Computed values

Task: estimate the r2SCAN meta-GGA result for La4Sb3 [I-43d].
Answer: calculated density 6.65 g cm⁻³, energy relative to the most stable decomposition products 7 meV per atom, cohesive energy of the solid 4.66 eV/atom and density of states at the Fermi level 1.19 per eV per atom

Q: What does r2SCAN+rVV10 give for monoclinic AgNaAs<sub>2</sub>Te<sub>4</sub> [C2/m]?
A: The lowest Γ-point optical vibrational wavenumber is 35 cm^-1 and the frequency of the highest optical mode at the Γ point (LO–TO splitting included) is 201 cm^-1.

Q: What does r2SCAN+rVV10 give for monoclinic LiNa<sub>2</sub>ICl<sub>4</sub> [C2/m]?
A: The orientation-averaged dn/dp is 21.97 10⁻³ per GPa, the maximum M<sub>2</sub> (longitudinal acoustic mode) is 17.9 10⁻¹⁵ s³/kg and the Brillouin figure (n⁷p²/ρv)_max is 1136.6 10⁻⁹ m² s/kg.

Task: estimate the r2SCAN meta-GGA result for wurtzite BeS.
Answer: calculated density 2.36 g cm⁻³, energy relative to the most stable decomposition products 8 meV per atom and cohesive energy of the solid 4.59 eV/atom
Experimentally, BeS (F-43m) has a cohesive energy of 824 kJ/mol (heats of formation). Experimentally, BeS (ZnS type, F-43m) has a density of 2.36 g/cm³.

Q: What does r2SCAN meta-GGA give for ScCl3 [Pm-3m]?
A: The net magnetization is 0.0 μ_B/atom.

Q: What does optB86b-vdW give for monoclinic GaN<sub>2</sub>H<sub>6</sub>F<sub>3</sub> [C2/m]?
A: The net magnetization is 0.0 μ_B/atom.

Task: estimate the rev-vdW-DF2 result for monoclinic PdSiSe<sub>3</sub> [C2/m].
Answer: formation energy from the elements -0.4 eV/atom

Q: What does PBEsol, Reuss's bound at 300 K give for thorite (ThSiO<sub>4</sub>)?
A: The PBEsol-calculated K<sub>Reuss</sub> at room temperature is 167 GPa.